When gaseous Mg(EtCp)(NH2) (name: amido(ethylcyclopentadienyl)magnesium) is calculated with G0W0@ωB97X-D3(BJ)//ωB97X-D3(BJ), the binding energy of occupied level 1 (counted from the highest, with levels of like energy grouped) is 8.3 eV.
When an O atom (bonded to 4 In; 3.66 Å from the defect) at interstitial H (charge -1; as a hydroxyl; nearest metals In at 2.3 Å, In at 2.7 Å, In at 2.7 Å, In at 2.8 Å and In at 3.1 Å) in a-In₂O₃ is calculated with LAK on r2SCAN geometries (remark: such values missed their lab check; a learned potential made the glass; it may ionize in a larger cell; metals trap two of the electrons, and in HSE06 such forms are almost never as stable as charge +1; includes a lasting rearrangement of the glass), the quadrupole coupling C_Q of ¹⁷O is -2.82 MHz.
We ran rev-vdW-DF2 on solid Sr2(C9H19N4)4 (C9H19N4 has SMILES CC(=CC(C)=NN(C)C)[N-]N(C)C) (molecular crystal, space group P21/c, 2 formula units per primitive cell) and found that its mean Sr-N bond length is 2.636 Å, its mean Sr-C bond length is 3.137 Å, its shortest intermolecular N-H contact is 2.57 Å, its shortest intermolecular C-H contact is 2.72 Å and its shortest intermolecular H-H contact is 2.20 Å.
We ran PBEsol at r2SCAN's lattice on N on O's site next to Si on Hf's site in HfZrO4 (Pc) (polar orthorhombic phase, Hf and Zr in alternate (001) planes, charge -1, at a 4-fold site of O, C1 symmetry) and found that its mean distance from Si to 2 O neighbours (for the defect's Si) is 1.654 Å and its bond length N-Si (at the defect) is 1.686 Å.
When C₂H₆(ads) → C₂H₅(ads) + H(ads) on Al/Cu-terminated η2-CuAl(001) in the b < c < a axis setting is calculated with rev-vdW-DF2 (remark: not checked against measurements), the reaction energy (each species adsorbed separately) is -0.07 eV.
We ran r2SCAN+rVV10 on the band of the umbrella of CH3 bonded to N (2 modes per cell) at the reacting site before the step NMe2* + H* → HNMe2 (earlier: HNMe2 dissociates at a bond to H) on clean (111) surface of rhodium (1.0 nm² surface cell) (remark: such values missed their lab check in r2SCAN+rVV10) and found that its harmonic wavenumber (intensity-weighted mean) is 1436 cm-1 and its harmonic wavenumber with D in place of H is 1058 cm-1.
We ran PBEsol on the band of the bend of OH bonded to Ga (the higher in wavenumber of 2 such; one mode per cell) at the reacting site before the step O-HfCl3* + H2O → O-HfCl2(OH)* + HCl (earlier: HfCl4 binds at O-H and loses Cl as HCl) on a-InGaZnO₄ terminated by OH at an areal density of 6.9 nm⁻² (1.2 nm² surface cell) (remark: not checked against measurements; one small patch, and a learned potential made the glass; other bonds also changed, which the equation doesn't show; rough, from few k-points) and found that its infrared intensity (per cell, summed over both in-plane directions) is 110 km/mol.
When an uncharged 180° domain wall in a CuInP2S6-type monolayer of CuBiP2S6 (started between two rows of mobile ions, two walls per 4 cells) is calculated with LDA (remark: not checked against measurements; the wall may be at a saddle, and functionals differ widely), the wall energy (negative if stripes are preferred) is -3.46 meV/Å, the wall width (from the steepest gradient between rows) is 5.6 Å and the peak polar displacement between the walls as a share of the uniform layer's is 0.98.
We ran r2SCAN on r2SCAN+rVV10 geometries on an N atom (in a molecule with no bond to the surface; bonded to H, N and C) of intact adsorbed benzotriazole on OH/H-terminated Si(100)-(2×1) (one of each per dimer, all OH on the same side of the dimer row) (surface concentration Γ = 0.85 nm⁻²) (remark: the surface is metastable, as it has a lower form) and found that its Bader charge of N (ground state) is -0.87 e.
When interstitial O in non-crystalline In-Ga oxide of metal ratio In:Ga = 2:1 (defect charge -1, three O–In bonds of 2.14, 2.15 and 2.25 Å) is calculated with r2SCAN (remark: a learned potential made the glass), the Bader charge of that O is -1.01 e.
When the etch step (*Ge)GeHCl2 → *GeCl + GeHCl(g) (GeHCl leaving) on Ge(111):H (1 H per top Ge) (cell area 1.25 nm²) is calculated with transition-state theory on HSE06-D3(BJ)//r2SCAN+rVV10 (remark: r2SCAN+rVV10 missed its lab check on barriers; a lower path may exist; the products lie above the transition state; the saddle may be that of another motion; this method's largest rise lies between other states), the log10 of the rate constant of crossing the barrier in s⁻¹ (25 °C) is -9.3, the log10 of the rate constant of crossing the barrier in s⁻¹ (250 °C) is 0.7 and the log10 of the rate constant of crossing the barrier in s⁻¹ (600 °C) is 6.0.
We ran r2SCAN ΔSCF on HSE06 geometries on an O atom (bonded to 2 Si at 1.69 to 1.71 Å and 1 Hf at 2.40 Å; 3.3 Å from the defect's centre; 1.5 Å into the amorphous SiO2 from the interface) at interstitial O (charge -2; 1.4 Å into the amorphous SiO2 from the interface) in a stack of all-amorphous HfO₂-on-SiO₂ stack (remark: atoms' shifts narrowly missed their lab check; one small model of the interface; includes a wider rearrangement of the stack; includes this model's interface dipole) and found that its core-level O 1s binding-energy shift (relative to the mean line inside the amorphous HfO2 without the defect) is 1.82 eV.
We ran PBEsol on interstitial H at the Σ5 (310)[001] symmetric tilt grain boundary in rock-salt TiN (A = 0.57 nm² per solute) (remark: not checked against measurements) and found that its Rice-Wang change in the work of separation per solute atom (negative if embrittling) (solute at its most stable site on either fracture surface) is -0.55 eV.
When boron trapped by the titanium vacancy in TiSi₂ (titanium disilicide) (Cmcm) (B next to 3 Si and 3 Ti, displaced Si neighbours, energy includes creating the vacancy, B₂H₆ precursor with H₂ by-product as B source, removed Ti to pure Ti) is calculated with r2SCAN (remark: not checked against measurements), the solution energy (without zero-point energy) is 4.59 eV and the solution energy (with zero-point energy) is 4.24 eV.
We ran rev-vdW-DF2//r2SCAN+rVV10 on the reaction S (adatom) + Si (top layer) → S (top layer) + Si (adatom) (incorporation of an adatom) on clean Si(001)-2×1, strained by +3.0% in its plane (2.51 nm² cell) (remark: not checked against measurements; a bare dimer is flat rather than buckled in some state; on this stretched face a flat dimer may be lower) and found that its incorporation energy (negative if favourable) is 0.72 eV.
When the ligand-exchange pathway from TiH₂Cl₂ + AlH₃ to TiH₃Cl + AlH₂Cl in the gas phase is calculated with ωB97M-V//ωB97X-D3(BJ) (remark: not checked against measurements), the reaction enthalpy at 298 K is 38.9 kJ/mol, the Gibbs energy of reaction at 100 °C and 1 bar is 35.6 kJ/mol, the Gibbs energy of reaction at 200 °C and 1 bar is 34.5 kJ/mol, the Gibbs energy of reaction at 300 °C and 1 bar is 33.4 kJ/mol and the Gibbs energy of reaction at 400 °C and 1 bar is 32.2 kJ/mol.
When SiMe3(NMe2) adsorbed on AlN(10-10), with one NH2 on each top Al and one H on each top N (1.08 intact molecules per nm²) is calculated with r2SCAN+rVV10, the net Bader charge on the adsorbate is -0.01 e and the vacuum level shift on adsorption is -0.15 eV.
We ran HSE06 on a Sb dopant on a B site (Sb_{B}) in zinc-blende boron arsenide (lowest-energy structure taken separately for each charge) (remark: not checked against measurements) and found that its relaxation volume (charge +2, Fermi level at the valence band top) is 25.2 Å³, its relaxation volume (charge +2, Fermi level at the conduction band bottom) is 23.1 Å³, its slope of the formation energy with tensile biaxial strain in the (001) plane (charge +2, Fermi level at the valence band top) is -349 meV/% and its slope of the formation energy with tensile strain under uniaxial stress along [110] (charge +2, Fermi level at the valence band top) is -171 meV/%.
When gaseous RuS2 (name: ruthenium disulfide) is calculated with binary-encounter-Bethe (BEB) theory on G0W0 levels//ωB97X-D3(BJ) (remark: not checked against measurements; a ground state's spin is unsure), the total electron-impact ionization cross section at 70 eV is 13.8 Å², the total electron-impact ionization cross section at 100 eV is 13.1 Å², the total electron-impact ionization cross section at 200 eV is 10.1 Å², the total electron-impact ionization cross section at 500 eV is 5.79 Å² and the total electron-impact ionization cross section at 1000 eV is 3.48 Å².
We ran binary-encounter-Bethe (BEB) theory on G0W0 levels//ωB97X-D3(BJ) on gaseous IrCl(CO) (name: carbonylchloroiridium) (remark: not checked against measurements) and found that its total electron-impact ionization cross section at 70 eV is 12.8 Å², its total electron-impact ionization cross section at 100 eV is 12.5 Å², its total electron-impact ionization cross section at 200 eV is 10.1 Å², its total electron-impact ionization cross section at 500 eV is 6.02 Å² and its total electron-impact ionization cross section at 1000 eV is 3.67 Å².
When the Langmuir–Hinshelwood step H₂* + Br* → HBr* + H* on the (321) surface of Mo precovered with 7.2 Br per nm² (supercell area of 1.11 nm²) is calculated with rev-vdW-DF2 (remark: not checked against measurements), the reaction energy (each species adsorbed separately) is 0.83 eV.
When a Ga atom (bonded to 6 O at 1.92 to 2.05 Å) in amorphous In-Ga-O with In:Ga = 3:1 (defect-free quenched configuration #6) is calculated with r2SCAN (remark: such values missed their lab check; a learned potential made the glass), the quadrupole coupling C_Q of ⁷¹Ga is 12.3 MHz and the field-gradient asymmetry η is 0.45.
When the ligand transfer O* + SF4 → O-SF3* + F*, which hands F to a top Cu atom (originally bonded to 3 O) on adsorbate-free CuO(111) (1.39 nm² supercell) is calculated with RPBE//r2SCAN+rVV10 (remark: not checked against measurements; its electronic state is in doubt; r2SCAN+rVV10 distorts this crystal's cell), the reaction energy (from the separated reactants to the product) is -0.03 eV.
We ran LAK on r2SCAN geometries on a Ga atom (bonded to 5 O; to 4 O without the defect; 3.59 Å from the defect) at an O vacancy holding one H (charge -1; as H on metal; the missing O was bonded to 1 Ga and 2 Zn; nearest metals Ga at 1.7 Å, Zn at 2.0 Å, Zn at 2.3 Å, Zn at 2.8 Å and Ga at 3.6 Å) in amorphous Ga-Zn-O with Ga:Zn = 1:1 (remark: such values missed their lab check; a learned potential made the glass; it may ionize in a larger cell; metals trap two of the electrons) and found that its quadrupole coupling C_Q of ⁷¹Ga is 28.7 MHz.
When an Au dopant on a Si site (Au_{Si}) in zinc-blende Si₀.₅Ge₀.₅ (F4̄3m) (ordered compound, not a random alloy, M_tot(q = +1) = 2 μB, M_tot(q = 0) = 1 μB) is calculated with HSE06 + one-dimensional multiphonon theory (remark: the spin is unsure; a lower electronic state was found; from an extrapolated curve; such values missed their lab check badly, and real capture can be far faster), the direct multiphonon capture cross-section at 300 K (hole capture at charge 0) is 4.2e-14 cm², the direct multiphonon capture cross-section at 150 K (hole capture at charge 0) is 6e-14 cm², the direct multiphonon capture cross-section at 450 K (hole capture at charge 0) is 3.2e-14 cm², the direct multiphonon capture coefficient at 300 K (hole capture at charge 0) is 7.3e-07 cm³/s and the activation energy of the capture cross-section near 300 K (hole capture at charge 0) is -0.02 eV.
When an N vacancy decorated with 2 H atoms in the interfacial region of Si₃N₄ on the polar faces of Al₀.₂₅Ga₀.₇₅N (a-Si₃N₄, 1.2 Å from interface 1 on metal-polar Al₀.₂₅Ga₀.₇₅N(0001)) is calculated with HSE06 (remark: one site in one model; the defect moves or rebonds away from this site; not checked against measurements), the binding energy (positive if bound) relative to 2 free H atoms (charge +3 before and after) is 6.33 eV and the binding energy (positive if bound) relative to 2 free H atoms (Fermi level at the VBM of Al0.25Ga0.75N) is 6.33 eV.
When a Tc dopant on a Ge site (Tc_{Ge}) in rutile germanium oxide (P4₂/mnm) (total spin moment of 2 μB in the +1 charge state and 3 μB in the 0 charge state) is calculated with DD-r2SCAN (remark: such barriers missed their lab check, and real ones can be far lower), the classical capture barrier from the configuration-coordinate curves (electron capture at charge +1) is 1.46 eV, the Marcus capture barrier (electron capture at charge +1) is 1.68 eV, the classical capture barrier from the configuration-coordinate curves (hole capture at charge 0) is 0.17 eV and the Marcus capture barrier (hole capture at charge 0) is 0.12 eV.
We ran r2SCAN+rVV10 on a regular Al-O bond near the interface of Al₂O₃ on As-terminated In₀.₅Ga₀.₅As(001) (1.0 Å into the amorphous Al2O3 from interface 1, the upper As-terminated (001) face of In0.5Ga0.5As against Al2O3, total charge 0, reaction: Al-O + HCl → Al-Cl + H-O) (remark: one path at one site in one model; the bonds that change differ from those named; an end point may not be fully relaxed; not checked against measurements) and found that its energy of the final state relative to the neutral site alone and HCl in the gas is -0.27 eV.
We ran HSE06-D3(BJ)//r2SCAN+rVV10 on the etch step (*N)3SiF + HF(g) + H2O(g) → (*N)2SiF2 + *NH + H2O(g) (HF breaking the Si-N back bond, with H2O as the proton's relay) on a-Si₃N₄ with 4.3 NH₂/nm² and 4.3 NH/nm² (attack on the 1.74 Å bond of the Si with pre-reaction bonds to F (1.61 Å) and N (1.74, 1.74, 1.75 Å), in a cell of 1.16 nm²) (remark: r2SCAN+rVV10 missed its lab check on barriers; a higher saddle may lie on the way; a lower path may exist; its edge-sharing tetrahedra may be unusually reactive; one patch of a glass that a learned potential made; one site of one small amorphous model; the surface is metastable, as it has a lower form) and found that its activation barrier (from the adsorbed state) is 2.33 eV.
We ran PBEsol on HSE06 geometries on Cu on La's site in hexagonal La2O3 (P-3m1) (charge +2, spin 1, about C1 symmetry, nucleus: La with 7 O at 2.33 to 2.78 Å, 2.78 Å from the atom with the most spin, mean of 2 alike) (remark: a lower, rearranged state exists) and found that its net spin on the atom (in its Voronoi cell) is -0.005 electrons.
We ran r2SCAN on an O vacancy holding one H in amorphous In-Ge oxide (In:Ge = 5:1) (12 sampled sites that can trap electrons, Fermi level at the conduction band minimum) (remark: a learned potential made the glass; not checked against measurements) and found that its share of sites whose stable charge is +1 is 100 %.
We ran HSE06 on V_O + 2 H near the a-ZrO₂/a-Al₂O₃ interface (within non-crystalline Al₂O₃, 0.1 Å from interface no. 1) (remark: one site in one model; this method missed its lab check) and found that its transition level above valence band of amorphous ZrO2 (+2/0) is 3.66 eV.